Simulation summary

crystal & space group & system & functional & remark & result \\
\hline
amorphous gallium zinc oxide (Ga:Zn = 1:5 in atomic ratio) with interstitial oxygen & - & at a site where it rests at charge 0 as a peroxide ion, with O bonded to Zn at 1.93 Å, Zn at 1.95 Å, and O bonded to Zn at 1.95 Å, Ga at 1.98 Å & r2SCAN & a learned potential made the glass; not checked against measurements, and a related check on crystals missed; a single hole may be bound too weakly; one site in one model & transition level below conduction band (0/-1) 0.76 eV; transition level below conduction band (-1/-2) 0.86 eV; transition level above valence band (0/-1) 0.56 eV; transition level above valence band (-1/-2) 0.47 eV \\
a-SiO$_2$ (1 OH per 6 Si, Si$_{36}$O$_{75}$H$_6$ supercell) & - & one Ne atom, at one cell's bottleneck, in a ring of 7 Si and 7 O atoms, centred 2.15 Å from the nearest atom of the undisturbed glass, closest contact Ne to O 2.52 Å & r²SCAN+rVV10 & not checked against measurements; the glass is a bond-switching model & barrier to permeation (highest point of the easiest path through the glass, relative to the free gas) 0.20 eV; barrier to diffusion (highest point of the easiest path through the glass, relative to the lowest site) 0.36 eV; zero-point correction to the barrier to permeation 0.02 eV \\
Hg2Cd & I4/mmm & r2SCAN structure & r2SCAN & the lattice has imaginary phonons at 295 K in one or more functionals & mean Fermi velocity 14.2 ×10⁵ m/s \\
Heusler Pd2ZrAl & Fm-3m & r2SCAN structure & r2SCAN & the lattice has imaginary phonons at 295 K in one or more functionals & ballistic conductance per area (across the (001) plane) 0.606 ×10¹⁵ S/m²; ballistic conductance per area (across the (110) plane) 0.672 ×10¹⁵ S/m²; ballistic conductance per area (across the (111) plane) 0.723 ×10¹⁵ S/m² \\
Ir on Pd's site in free-standing monolayer PdSe2 (pentagonal) & - & - & HSE06 & the spin is unsure; such sites, shapes and spins missed their lab check & net spin moment (charge +1) 2 μB \\
(101) surface of α-cristobalite SiO$_2$ with a single-silanol density of 4.9 nm⁻² & - & C atom (in C3H9NSi; bonded to 3 H and Si) of the adsorbed product of the step O-SiMe2(NMe2)* + H → O-SiMe(NMe2)* + CH4 (earlier: SiMe2(NMe2)2 binds at O-H and loses NMe2 as HNMe2), coverage 0.61 per nm² & PBEsol ΔSCF on r²SCAN+rVV10 geometries & its lab check passed, but had no case like this; the product may have lower forms & core-level C 1s binding energy (from the vacuum level of the adsorbate-free surface, calibrated to one measured line) 289.94 eV \\
clean m-HfO$_2$($\bar{1}$11) & - & N atom (in C6H18HfN3; bonded to 2 C and Hf, and to Hf of the surface; one of 2 alike) of the adsorbed product of the step Hf(NMe2)4 → Hf(NMe2)3* + NMe2*, coverage 0.76 per nm² & r²SCAN+rVV10 & the product may have lower forms & shortest bond length N-C 1.46 Å; longest bond length N-C 1.47 Å; bond length N-Hf 2.19 Å; bond length N-Hf (to the surface) 2.32 Å; height above the adsorbate-free surface's top heavy atom 1.3 Å \\
Al$_2$O$_3$ (amorphous, 7.2 surface F per nm²) & - & HfCl4 adsorbed, 1.11 nm² cell, gas at 10 Pa & transition-state theory on optB88-vdW//r²SCAN+rVV10 & not checked against measurements; includes a rearrangement of the surface; one patch of a glass that a learned potential made; the slab has a lower form & log10 of the equilibrium fractional coverage by the intact molecule, ignoring reactions (250 °C) -1.3 \\